Computed values

With HSE, we obtain for BaLa2FeS5 (space group I4/mcm) (remark: doubtful) a computed widest gap near the Fermi level of 1.387 eV.
With r²SCAN+rVV10, we obtain for Sb substituting for Pb in MgPbBr4 (space group P2/m) (1 in 4) a substitution energy of 2.52 eV.